Q: What does rev-vdW-DF2 give for the reaction Ni(Me-amd)2(g) + 3 chd(g) → Ni(s) + 3 C6H6(g) + 2 C2H4(g) + 4 HCN(g) + 6 H2(g) (Me-amd: N,N'-dimethylacetamidinate, chd: 1,3-cyclohexadiene) (remark: this method missed its lab check, putting depositions too far uphill)?
A: The ΔE_rxn (electronic) is 6.55 eV, the ΔG_rxn (200 °C, each gas at 1 bar) is -2.24 eV, the ΔG_rxn (300 °C, each gas at 1 bar) is -3.72 eV and the ΔG_rxn (400 °C, each gas at 1 bar) is -5.21 eV.